Q: What does DFT (r2SCAN) give for Nb on Ga's site in Ga3AlP4 [P-43m] (an ordered alloy)?
A: The Bader charge of the Nb atom in charge state +2 is 1.62 e, the Bader charge of the Nb atom in charge state +1 is 1.51 e and the Bader charge of the Nb atom in charge state 0 is 1.34 e.